Compound & Symmetry & System & Functional & Result \\
\hline
FeCoPtNi & Pm & -0.75% uniaxial strain along [100] & PBEsol & N(E) within ~0.4 eV of EF 1.085 states/eV per atom; spin polarization near EF -40.56 %; maximum site-projected spin moment 2.759 μ_B \\
Ta2CN & P-6m2, No. 187 & - & r²SCAN & N(E) within ~0.4 eV of EF 0.486 states/eV per atom; total energy with respect to the Imm2 configuration with 62% unlike-atom pairs -6.641 meV per atom \\
ordered Ta0.5Nb0.5N & P-6, No. 174 & - & PBEsol & N(E) within ~0.4 eV of EF 0.126 states/eV per atom \\
WMo2VSe8 & P-6m2, No. 187 & (0001) plane strained biaxially by +0.5% & PBE & N(E) within ~0.4 eV of EF 0.152 states/eV per atom; spin polarization near EF -26.38 %; maximum site-projected spin moment 1.136 μ_B \\